According to SCAN+rVV10, the (010) Zn3Ir3Mg2 surface in #38 (11.8 Å thick layer) has a work function of 4.70 eV.
According to HSE12s, the (100) surface of LaRhGa in P4/nmm (6.4 Å film) has a work function of 3.02 eV.
According to HSE, a (110) slab of GaPtCoMn (thickness ≈ 8 Å, Ni substituted for the outermost Co) has a work function of 4.52 eV.
At the HSE12s level, the (100) Ni3Pt2Co2 surface in #12 (8.0 Å thick layer) shows a work function of 4.19 eV.
At the HSE level, the (10-11) surface of Pt2Sn5 in R-3m (7.8 Å film) shows a work function of 4.28 eV.
At the SCAN level, Cl substituting for S (3-fold site) in a sheet of ZrS3 (16.7% Cl) (remark: doubtful: the k-mesh, or the interpolation on it, may be too coarse) shows a work function of 5.17 eV.
According to HSEsol, the (001) Zn2AuCa surface in #63 (10.2 Å thick layer) (remark: doubtful) has a work function of 3.85 eV.
According to GGA-PBEsol, the (010) surface of Y5ZrSb6 in C2/m (12.8 Å film) has a work function of 3.69 eV.
At the HSE level, the (010) CoTiAs surface in #62 (5.5 Å thick layer) shows a work function of 4.32 eV.
According to GGA-PBEsol, the (100) gamma-Rh2SrAs2 surface (6.0 Å thick layer) has a work function of 4.10 eV.
At the HSE level, the (010) Pd2Se3 surface in #60 (9.8 Å thick layer) shows a work function of 5.65 eV.
According to GGA-PBEsol, the (11-20) BiIr2O6 surface in #162 (10.6 Å thick layer) (remark: not the ground state; doubtful) has a work function of 5.66 eV.
At the MVS level, the (001) Mo2V surface in #139 (4.6 Å thick layer) (remark: doubtful) shows a work function of 3.91 eV.
At the r²SCAN level, the (100) Ga2AuPt2 surface in #127 (7.4 Å thick layer) shows a work function of 5.01 eV.
According to r²SCAN+SOC, the (110) WTa4C5 surface in #139 (8.8 Å thick layer) has a work function of 3.66 eV.
At the AM05 level, the (311) L12 Pd3Fe surface (3.5 Å thick layer) shows a work function of 4.33 eV.